Computed values

diffusive transport of O in a bulk bcc Mo matrix by RPBE (remark: the same calculation in r2SCAN missed its lab check) => substitutional O energy relative to the most stable O site there 0.25 eV
O diffusion along the coincidence interface of Rh(111) with Si-terminated 3C-SiC(111), matched at 4:3 surface cells, rotated by 30°, SiC strained by 0.7% and 0.7% by r²SCAN (remark: this method missed its lab check; an idealized interface) => substitutional O energy relative to the most stable O site there 0.00 eV, energy of interstitial O above the most favourable O configuration there 0.06 eV
lattice diffusion of O in Ru by RPBE+D4 (remark: the same calculation in r2SCAN missed its lab check) => substitutional O energy relative to the most stable O site there 0.35 eV, energy of interstitial O above the most favourable O configuration there 0.00 eV
O diffusion along the Σ13 (320)[001] symmetric tilt grain boundary in fcc Cu by PBEsol (remark: the same calculation in r2SCAN missed its lab check) => substitutional O energy relative to the most stable O site there 0.11 eV, energy of interstitial O above the most favourable O configuration there 0.00 eV
diffusion of O along the coincidence interface between Ir(111) and N-terminated TiN(111), matched at 16:13 surface cells, rotated by 13.9°, TiN strained by 0.8% and 0.8% by RPBE (remark: the same calculation in r2SCAN missed its lab check; an idealized interface) => substitutional O energy relative to the most stable O site there 0.44 eV
O diffusing along a symmetric Σ5 (310)[001] tilt boundary in BCC tantalum by PBEsol (remark: the same calculation in r2SCAN missed its lab check) => substitutional O energy relative to the most stable O site there 0.64 eV, energy of interstitial O above the most favourable O configuration there 0.00 eV
interface diffusion of O along the Ir(111)‖3C-SiC(111) coincidence interface (Si-terminated 3C-SiC), matched at 4:3 surface cells, rotated by 30°, SiC strained by 1.9% and 1.9% by RPBE (remark: the same calculation in r2SCAN missed its lab check; an idealized interface) => substitutional O energy relative to the most stable O site there 0.13 eV, energy of interstitial O above the most favourable O configuration there 0.00 eV